Computed values

H-phase Ti2AlC
functional: PBEsol
phonon-limited resistivity at 300 K along the best direction: 8.47 μΩ cm
ratio of the highest to the lowest resistivity by direction: 4.04
phonon-limited resistivity at 77 K by Ziman's formula: 0.68 μΩ cm
rise of the phonon-limited resistivity with temperature at 300 K: 0.448 % per K
Drude lifetime of the electrons at 300 K: 29.8 fs
plasma energy in PBEsol: 3.81 eV

Li3PdH3 in P4/mmm
functional: r2SCAN
phonon-limited resistivity at 300 K along the best direction: 16.65 μΩ cm
ratio of the highest to the lowest resistivity by direction: 4.29
phonon-limited resistivity at 77 K by Ziman's formula in r2SCAN: 2.40 μΩ cm
rise of the phonon-limited resistivity with temperature at 300 K in r2SCAN: 0.518 % per K
Drude lifetime of the electrons at 300 K in r2SCAN: 24.1 fs
plasma energy in r2SCAN: 3.01 eV

NaSn2P2 in R-3m
functional: PBEsol
phonon-limited resistivity at 300 K along the best direction: 73.37 μΩ cm
ratio of the highest to the lowest resistivity by direction: 3.40
phonon-limited resistivity at 77 K by Ziman's formula: 20.39 μΩ cm
rise of the phonon-limited resistivity with temperature at 300 K: 0.35 % per K
Drude lifetime of the electrons at 300 K: 6.9 fs
plasma energy in PBEsol: 2.73 eV

ReB2-type WB2 in P63/mmc
functional: PBEsol
phonon-limited resistivity at 300 K along the best direction: 6.02 μΩ cm
ratio of the highest to the lowest resistivity by direction: 2.49
phonon-limited resistivity at 77 K by Ziman's formula: 0.94 μΩ cm
rise of the phonon-limited resistivity with temperature at 300 K: 0.47 % per K
Drude lifetime of the electrons at 300 K: 41.9 fs
plasma energy in PBEsol: 3.41 eV

Ti2GeC MAX phase in P63/mmc
functional: PBEsol
phonon-limited resistivity at 300 K along the best direction: 15.00 μΩ cm
ratio of the highest to the lowest resistivity by direction: 1.28
phonon-limited resistivity at 77 K by Ziman's formula: 1.87 μΩ cm
rise of the phonon-limited resistivity with temperature at 300 K: 0.41 % per K
Drude lifetime of the electrons at 300 K: 14.3 fs
plasma energy in PBEsol: 4.60 eV

Na3BaCaN in P3m1
functional: r2SCAN
phonon-limited resistivity at 300 K along the best direction: 6.80 μΩ cm
ratio of the highest to the lowest resistivity by direction: 26.08
phonon-limited resistivity at 77 K by Ziman's formula in r2SCAN: 1.80 μΩ cm
rise of the phonon-limited resistivity with temperature at 300 K in r2SCAN: 0.36 % per K
Drude lifetime of the electrons at 300 K in r2SCAN: 31.4 fs
plasma energy in r2SCAN: 3.94 eV

Li2PtH2 in Immm
functional: r2SCAN
phonon-limited resistivity at 300 K along the best direction: 2.66 μΩ cm
ratio of the highest to the lowest resistivity by direction: 42.35
phonon-limited resistivity at 77 K by Ziman's formula in r2SCAN: 0.71 μΩ cm
rise of the phonon-limited resistivity with temperature at 300 K in r2SCAN: 0.45 % per K
Drude lifetime of the electrons at 300 K in r2SCAN: 49.6 fs
plasma energy in r2SCAN: 4.42 eV

Ti2CN in R-3m
functional: PBEsol
phonon-limited resistivity at 300 K along the best direction: 11.74 μΩ cm
ratio of the highest to the lowest resistivity by direction: 1.02
phonon-limited resistivity at 77 K by Ziman's formula: 0.48 μΩ cm
rise of the phonon-limited resistivity with temperature at 300 K: 0.51 % per K
Drude lifetime of the electrons at 300 K: 10.5 fs
plasma energy in PBEsol: 6.28 eV